We ran HSE06 ΔSCF on r2SCAN+rVV10 geometries on a surface Si atom (bonded to 3 C, and to O of the adsorbate; 0.1 Å below the adsorbate-free surface's top heavy atom; one of 3 alike) beside adsorbed atomic O on 4H-SiC slab with a bare (11$\bar{2}$0) face (θ = 0.93 nm⁻²) (remark: a bond of the surface opens) and found that its E$_{B}$(Si 2p3/2) (adsorbate-free surface E$_{vac}$ = 0, calibrated to one experimental line) is 106.11 eV and its Si 2p3/2 binding energy shift relative to the substrate peak is 0.55 eV.

When gaseous Si(NHMe) (name: (methylamido)silicon) is calculated with binary-encounter-Bethe (BEB) theory on G0W0 levels//ωB97X-D3(BJ) (remark: not checked against measurements), the total electron-impact ionization cross section at 50 eV is 9.53 Å², the total electron-impact ionization cross section at 70 eV is 9.65 Å², the total electron-impact ionization cross section at 100 eV is 9.06 Å², the total electron-impact ionization cross section at 200 eV is 6.87 Å², the total electron-impact ionization cross section at 500 eV is 3.90 Å² and the total electron-impact ionization cross section at 1000 eV is 2.33 Å².

When an O atom (of a hydroxyl; neighbours Ga at 1.93 Å (which has 4 O), Ga at 2.15 Å (6 O); H at 0.966 Å; 0.97 Å from the defect) at interstitial H (charge -1; as a hydroxyl; nearest metals Ga at 2.5 Å, Ga at 2.7 Å, Ga at 3.1 Å, Ga at 3.3 Å and Ga at 3.3 Å) in a-GaZnO (Ga:Zn = 2:1) is calculated with HSE06 ΔSCF on r2SCAN geometries (remark: a learned potential made the glass; metals trap two of the electrons; includes a lasting rearrangement of the glass; without the cell's charged background, about 0.2 eV higher per unit of positive charge), the O 1s binding energy relative to the average for oxygen in the defect-free film is 0.92 eV.

When the aqueous cleavage of the Ge-O bond of Ge(OH)3-OGe(OH)3 (a cluster model of GeO2) by OH⁻ (6 further explicit waters, etchant at 1 mol/L, associative path) is calculated with PBE0-D3(BJ)/SMD//B3LYP-D4 (remark: this method missed its lab check), the effective activation Gibbs energy at 25 °C (maximum rise above the lowest preceding minimum, reactants included) is 17.4 kJ mol⁻¹ and the decadic logarithm of the Eyring–Polanyi rate per bond in s⁻¹ at 25 °C with etchant at 1 mol dm⁻³ is 9.7.

We ran DFT (r2SCAN) on O substituting for N at the Σ5 (310)[001] symmetric tilt grain boundary in rock-salt TiN (one solute atom per 0.57 nm²) (remark: not checked against measurements) and found that its solute binding energy at the most stable site relative to a substitutional site in bulk TiN, negative if bound is -0.63 eV.

We ran LAK on r2SCAN geometries on a Ga atom (neighbours O at 1.82, 1.83, 1.84 and 1.93 Å; nearest metal In at 3.10 Å; 2.08 Å from the defect) at an O vacancy (charge +2; the missing O was bonded to 1 In, 1 Ga and 1 Zn; nearest metals Ga at 2.1 Å, Zn at 2.1 Å, In at 2.2 Å, Ga at 3.1 Å and Ga at 3.3 Å) in amorphous In-Ga-Zn oxide (In:Ga:Zn = 3:2:1) (remark: such values missed their lab check; a learned potential made the glass) and found that its ⁷¹Ga quadrupole coupling C_Q (eQV_zz/h) is 28.7 MHz and its electric field gradient asymmetry parameter is 0.07.

When Sb on C's site in ZrC in Fm-3m is calculated with optB86b-vdW on r2SCAN geometries (remark: not checked against measurements), the solution energy of Sb relative to bulk Sb and diamond is 5.10 eV.

When the reaction O-H* + SiH2(NMe2)2 → O-SiH2(NMe2)* + HNMe2 (first ligand exchange) on (101) surface of α-cristobalite SiO$_{2}$ with 4.9 Q³ silanols per nm² (cell area 1.63 nm²) is calculated with HSE06-D3(BJ)//r2SCAN+rVV10 with a ωB97M-V cluster correction (remark: not checked against measurements; other bonds change too), the overall reaction energy ΔE (isolated reactants → isolated products) is -0.96 eV, the reaction energy from isolated reactants to adsorbed products (before desorption) is -1.71 eV and the desorption energy of the gaseous byproduct is 0.75 eV.

We ran DFT (LDA) on cation-codoped polar orthorhombic Hf$_{0.5}$Zr$_{0.5}$O$_{2}$ containing Al (6.25% of cation sites) and Ta (6.25% of cation sites) (film orientation (001), biaxial strain 0%, alloy model: one Hf$_{14}$Zr$_{14}$Al$_{2}$Ta$_{2}$O$_{64}$ SQS, domain state: single, tensor axes: 1 = long axis, 3 = P direction from the fluorite reference) (remark: not checked against measurements) and found that its elastic constant C$_{44}$ is 87 GPa, its elastic constant C$_{55}$ is 86 GPa and its elastic constant C$_{66}$ is 125 GPa.

We ran HSE06 on r2SCAN geometries on a Ga atom (bonded to 5 O at 1.88 to 2.06 Å) in amorphous Ga-Zn oxide (Ga:Zn = 5:1) (defect-free, quenched sample 3) (remark: such values missed their lab check; a learned potential made the glass) and found that its ⁷¹Ga quadrupole coupling C_Q (eQV_zz/h) is 20.8 MHz.

We ran RPBE//r2SCAN+rVV10 on the etch step *TaF4 + *F → TaF5(g) (the Ta is an adatom, and takes F from the terrace) on Ta(110) with 0.8×10¹⁴ F/cm² on its terrace (1.23 nm² supercell) (remark: not checked against measurements; a higher saddle may lie on the way; other bonds change too) and found that its energy barrier is 1.48 eV, its reverse activation energy from the adsorbed products is 1.01 eV and its highest overall barrier between any state and a later state, with the desorption step counted is 1.55 eV.

We ran ωB97X-D3(BJ) on the product complex of the gas-phase ligand exchange WBr5 + Al(CH3)3 → W(CH3)Br4 + Al(CH3)2Br (doublet) and found that its ΔS(298 K, 1 bar) relative to separated reactants is -192.9 J/(mol K), its length of the additional Br-Al bond between the two reactants is 2.47 Å, its bond order (Mayer) of the additional Br···Al bonding interaction between the reactants is 0.56, its total Hirshfeld charge of the reactant 1 fragment is 0.06 e and its total spin population on the atoms of the first reactant is 1.00.

We ran r2SCAN+rVV10 on MoO2Cl2 adsorbed on bare GaSb(110) (coverage 0.63 per nm², intact) (remark: this method missed its lab check) and found that its adsorption energy, defined as E(adsorbate/surface) − E(surface) − E(free adsorbate) is -1.30 eV.

When the Zn–N complex (ZnGa–NO) in β-gallia (charge-state-specific ground-state geometry) is calculated with DFT (r2SCAN) (remark: not checked against measurements), the P$_{min}$ (q = 0), lowest principal value of the elastic dipole tensor P$_{ij}$ (P > 0 for expansion) is -3.3 eV, the intermediate principal elastic dipole component, charge 0 (sign convention: positive = expansive) is 7.1 eV and the largest eigenvalue of the defect force-dipole tensor at charge 0 (positive when the defect expands the lattice) is 12.0 eV.

When the aqueous cleavage of the Ge-Si bond of Ge(OH)F2-SiH3 (a cluster model of SiGe) by HF2⁻ (3 further explicit waters, etchant at 1 mol/L, associative path) is calculated with LC-ωPBE-D3(BJ)/SMD//B3LYP-D4 (remark: this method missed its lab check), the free energy of the pre-reaction complex with respect to the isolated reactants at 25 °C is 25.4 kJ mol⁻¹, the free-energy difference at 25 °C (first intermediate, an adduct, minus separated reactants) is 4.8 kJ mol⁻¹, the second-intermediate free energy referenced to the free reactants (adduct, 25 °C) is 46.9 kJ mol⁻¹, the Gibbs free energy change from the isolated reactants to the third transition state (coupled Ge-Si cleavage and H transfer) at 25 °C is 160.9 kJ mol⁻¹ and the relative free energy of the product complex (PC) at 25 °C, with the sum of the isolated reactants set to zero is -20.7 kJ mol⁻¹.

We ran r2SCAN+rVV10 on the band of the C-C stretch of CH3 bonded to C (mixed with the wag of SiH2 bonded to N and O; the lower in wavenumber of 2 such; 2 modes per cell) at the reacting site before the step O-H* + O-SiH2(NEt2)* → (O)2SiH2* + HNEt2 (earlier: SiH2(NEt2)2 binds at O-H and loses NEt2 as HNEt2) on a-InGaZnO$_{4}$ (6.9 OH/nm²) (1.2 nm² surface cell) (remark: one small patch, and a learned potential made the glass) and found that its average length of the bonds undergoing the stretching vibration is 1.521 Å, its Cartesian harmonic force constant k coupling the two atoms along their bond is 18.3 eV/Å² and its contribution of the assigned motion to the band is 25 %.

When BN in the cubic F-43m structure with 1.56% of the N atoms replaced by Si (1.3×10²¹ cm⁻³) (ordered doping, neutral 3m-symmetry centers, lattice parameters constrained to undoped r2SCAN values, excluding spin-orbit coupling) is calculated with DFT (r2SCAN) (remark: not checked against measurements; another form is close in energy, and other methods may prefer it), the Si-projected weight of the conduction-band edge is 2.1 % and the CBM exchange splitting ΔE$_{ex}$ (minority − majority) is 0.022 eV.

When interstitial N (N$_\text{i}$) in ordered Ga$_{0.875}$Al$_{0.125}$As in No. 216 (ordered compound, μ$_{i}$ set to the pure elements) is calculated with r2SCAN with HSE06 band edges (remark: a lower state may be missing; not checked against measurements), the formation energy with the Fermi level at midgap is 2.29 eV and the stable charge state q at midgap E$_{F}$ is 0.00 e.

We ran CCSD(T)//ωB97X-D3(BJ) on the gas-phase dissociative ionization e⁻ + InMe2(nBu) → InMe(nBu)⁺ + CH3 + 2 e⁻ (remark: not checked against measurements) and found that its thermodynamic threshold energy at 0 K is 8.29 eV.

When the reaction 1/2 H2(g) → H(surface) on initially bare Ir(111), after adsorbing 15.7 H per nm² (0.76 nm² cell) is calculated with RPBE//r2SCAN+rVV10 (remark: r2SCAN+rVV10 missed its lab check), the mean energy change of the reaction on going from zero to this coverage is -0.30 eV and the ΔE$_{r}$ averaged over the coverage interval starting at 11.8 nm⁻² and ending at this coverage is -0.26 eV.

We ran r2SCAN ΔSCF on r2SCAN+rVV10 geometries on a Zr atom (in C4H13N2OZr; bonded to O and 2 N, and to 2 O of the surface) of the adsorbed product of the step O-Zr(NMe2)3* + H2O → O-Zr(NMe2)2(OH)* + HNMe2 (earlier: Zr(NMe2)4 binds at O-H and loses NMe2 as HNMe2) on hydroxylated m-HfO$_{2}$($\bar{1}$11) with terminal and bridging OH coverages of 2.3 and 2.3 nm⁻² (θ = 0.76 nm⁻²) (remark: its lab check passed, but had no case like this; its calibration, in a metal, may not carry over; the product may have lower forms; less sure for a transition metal in a compound) and found that its E$_{B}$(Zr 3d5/2) (adsorbate-free surface E$_{vac}$ = 0, calibrated to one experimental line) is 186.19 eV.

We ran CCSD(T)//ωB97X-D3(BJ) on vapor-phase TiF$_{4}$(NH$_{3}$) splitting into neutral TiF$_{4}$ and NH$_{3}$ fragments (remark: not checked against measurements) and found that its bond cleavage energy at 0 K is 0.81 eV.

We ran hybrid DFT (HSE06) on Ga on Hf's site next to Ti on Hf's site in HfZrO4 in Pc (polar orthorhombic phase, Hf and Zr in alternate (001) planes, charge 0, spin 1/2, about C1 symmetry, nucleus: Zr with 7 O at 2.03 to 2.29 Å, 3.53 Å from the atom with the most spin) (remark: hardly checked against measurements for such a metal; a lower, rearranged state exists; the isotropic part lacks core polarization) and found that its ⁹¹Zr dipolar hyperfine term T (A∥ = a$_{iso}$ + 2T) is -0.48 MHz.

We ran r2SCAN+rVV10 on polar orthorhombic (Pca21) HfO2 with Mg on 6.25% of the cation sites and Nb on 12.5% of the cation sites (stress-free, one quasi-random Hf26Nb4Mg2O64 cell, uniform polarization reversal with the polar and spacer layers swapping roles) and found that its volume per cation at the transition state is 34.75 Å3 and its calculated energy gap (at the transition state) is 3.75 eV.